First-principles data

Crystal	System	Theory	Remark	Result
elementary step CHCCC* → CCCC* + H* at the Al/Ru-terminated (110) surface of RuAl	-	optB88-vdW//rev-vdW-DF2	the same calculation in rev-vdW-DF2 missed its lab check	activation barrier relative to the adsorbed reactant 0.68 eV
the reaction CH3CHCHC* → CH2CHCHC* + H* on Ir(100)	-	r2SCAN+rVV10//rev-vdW-DF2	the same calculation in rev-vdW-DF2 missed its lab check	activation barrier relative to the adsorbed reactant 0.54 eV
the reaction Rh(CH2CHCH2)(CO)2* → Rh(CO)2* + CH2CHCH2* on Rh(111) precovered with 9.9 H per nm²	1.01 nm² cell	optB88-vdW//rev-vdW-DF2	the same calculation in rev-vdW-DF2 missed its lab check on clean surfaces' barriers; the barrier may be too high, as the path starts above the reactants' lowest state	activation barrier relative to the adsorbed reactant 1.54 eV; transition-state level on the energy profile, with the gas-phase reactant as zero -1.50 eV; change in apparent activation energy relative to the clean surface, both measured from the gas phase 1.15 eV
reaction MoH2Cp2* → MoH2(Cp)* + (Cp)* on Si-terminated tetragonal MoSi2(112) precovered with 6.1 Cl per nm²	1.65 nm² cell	r2SCAN+rVV10//rev-vdW-DF2	the same calculation in rev-vdW-DF2 missed its lab check on clean surfaces' barriers; the surface itself rearranges; includes a transfer of charge that depends on the cell, and is probably overstated; the layer rearranges into a higher form than its reference, and a lower one may exist; the search may have missed a lower arrangement of the layer; may include a further rebuilding of the surface; DFT didn't follow the whole path	activation barrier relative to the adsorbed reactant 2.78 eV
H2O* dissociation to OH* and H* on the Mo(110) surface with 2.3 preadsorbed EtCp ligands per nm²	1.75 nm² cell	rev-vdW-DF2	this method missed its lab check on clean surfaces' barriers	activation barrier relative to the adsorbed reactant 0.22 eV; activation energy of the reverse reaction from the separately adsorbed products 1.80 eV
surface decomposition of CH3N(CH3)CH2CH2NCH3* to CH3N(CH3)CH2CHNCH3* + H* on the Al termination of NiAl(100)	-	r2SCAN+rVV10//rev-vdW-DF2	the same calculation in rev-vdW-DF2 missed its lab check	activation barrier relative to the adsorbed reactant 0.95 eV
the reaction CH3CH2CH2* → CH3CHCH2* + H* on Al-terminated Ni2Al3(10-11)	-	RPBE//rev-vdW-DF2	-	activation barrier relative to the adsorbed reactant 1.15 eV
elementary reaction cyclo[C(CH3)N(CH3)SiHN(CH3)]_ads → cyclo[C(CH3)N(CH3)SiN(CH3)]_ads + H_ads over Ni/Si-terminated NiSi(010) (axis setting b < a < c)	-	rev-vdW-DF2	this method missed its lab check	activation barrier relative to the adsorbed reactant 0.83 eV
the reaction C2H4* → CH2CH* + H* on Al/Cu-terminated θ-CuAl2(101)	-	optB88-vdW//rev-vdW-DF2	the same calculation in rev-vdW-DF2 missed its lab check	activation barrier relative to the adsorbed reactant 1.27 eV; transition-state level on the energy profile, with the gas-phase reactant as zero 0.71 eV
reaction PtCl2(CO)2* → PtCl2(CO)* + CO* on Si-terminated PtSi(011) (axes b < a < c) precovered with 5.7 I per nm²	1.58 nm² cell	r2SCAN+rVV10//rev-vdW-DF2	the same calculation in rev-vdW-DF2 missed its lab check on clean surfaces' barriers; the surface itself rearranges; it may split as it lands; the layer rearranges into a higher form than its reference, and a lower one may exist; getting through the layer probably has a higher barrier; only an estimate, as no saddle converged	activation barrier relative to the adsorbed reactant 1.47 eV
ring-opening step cyclo[CCCCCHCH]* → CCCHCHCC* on Si/Ti-terminated Ti5Si3(0001)	-	r2SCAN+rVV10//rev-vdW-DF2	the same calculation in rev-vdW-DF2 missed its lab check; run without spin, with rev-vdW-DF2's change with spin added; the program warned about an electronic state	activation barrier relative to the adsorbed reactant 1.13 eV
reaction Ru(CH2CHCHCH2)(PhEt)* → Ru(cyclo[C(CHCH3)CHCHCHCHCH])(CH2CHCHCH2)* + H* on Ru(0001) precovered with 5.0 O per nm²	1.59 nm² cell, PhEt: ethylbenzene	optB88-vdW//rev-vdW-DF2	the same calculation in rev-vdW-DF2 missed its lab check on clean surfaces' barriers; a pose with a barely broken bond is lower; an adsorbed state may be short-lived	activation barrier relative to the adsorbed reactant 0.42 eV